Computed values

r2SCAN+rVV10 run on β-Si₃N₄(0001) with NH₂ at 6.0 × 10¹⁴ cm⁻² and NH at 6.0 × 10¹⁴ cm⁻², reaction N-SiH2(NH2)* + NH3 → N-SiH(NH2)2* + H2 (co-reactant's ligand exchange; following N-H* + SiH2(NEt2)2 → N-SiH2(NEt2)* + HNEt2 and then N-SiH2(NEt2)* + NH3 → N-SiH2(NH2)* + HNEt2; the grafted Si is bonded to one NH of the surface), 1.50 nm² cell finished: d(Si–N) of the new bond in the product = 1.73 angstrom, d(H–N) of the new bond in the product = 1.01 angstrom